Calculated properties

When a freestanding sheet of zirconium dibromide is calculated with PBEsol, the E_vac − E_VBM is 4.3 eV. We ran PBEsol on a freestanding sheet of Al1 H1 O2 and found that its E_vac − E_VBM is 5.7 eV. We ran r²SCAN on a freestanding sheet of Bi2 Ge1 Se2 Te2 (+1% uniaxial strain in its plane, at right angles to a shortest lattice vector) (remark: doubtful) and found that its E_vac − E_VBM is 4.6 eV. When a freestanding sheet of Ge1 S8 Sn3 (+3% uniaxial strain along a shortest lattice vector, other dimensions held) is calculated with r²SCAN, the E_vac − E_VBM is 7.1 eV.